Computed values

an O vacancy holding one H in amorphous In-Hf-Zn oxide (In:Hf:Zn = 3:1:2), charge 0, with H bonded to Hf at 1.90 Å, Hf at 1.91 Å, and 2.37 Å from the nearest O
functional: r2SCAN
remark: a learned potential made the glass
Bader charge of H: -0.59 e

an O vacancy holding one H in amorphous In-W-Zn oxide (In:W:Zn = 3:1:2), charge 0, with H bonded to Zn at 1.67 Å, In at 1.80 Å, and 2.43 Å from the nearest O
functional: r2SCAN
remark: a learned potential made the glass
Bader charge of H: -0.41 e